CeRhAl (Pnma), dilute Cu solute / r²SCAN (remark: it replaces Rh; with a chemical potential of -1.78 eV for the replaced atom) / heat of solution from its element: -0.32 eV